{"compound": "a-In–Ga–Zn–O with cation ratio In:Ga:Zn = 4:2:3", "system": "O atom (bonded to 2 In and 2 Zn; 3.34 Å from the defect) at interstitial H (charge +1; as a hydroxyl; nearest metals Zn at 2.3 Å, Zn at 2.4 Å, Zn at 2.4 Å, In at 2.5 Å and Ga at 3.0 Å)", "method": "r2SCAN", "remark": "not checked against measurements; a learned potential made the glass; without the cell's charged background, about 0.2 eV higher per unit of positive charge; with the core hole its sign may differ", "initial-state O 1s binding-energy shift (relative to its element's mean in the defect-free film) [eV]": -0.20, "initial-state O 1s binding-energy shift (relative to the same atom without the defect) [eV]": 0.30}
{"compound": "bare wurtzite ZnO(10-10)", "system": "ordered monolayer of the phosphonic acid C8H19O3P (R-PO(OH)2 → RPO3H* + H*, R = octyl, H* on a surface anion), 2.39 molecules per nm², 2 per cell", "method": "rev-vdW-DF2", "remark": "protons moved, so the layer isn't quite the equation's product", "number of gauche bonds in the tails [per cell]": 0, "mean number of bonds to the surface [per molecule]": 2, "mean bond length from the molecule's O to the surface's Zn [Å]": 1.94}